Calculated properties

compound & symmetry & method & theoretical least direct gap [eV] & theoretical band gap with spin-orbit coupling [eV] & density [g/cm³] & energy above competing phases [meV/atom] \\
\hline
Ba2SrTeO6 & Fm-3m & HSE06 & 5.42 & 5.41 & 6.14 & 10 \\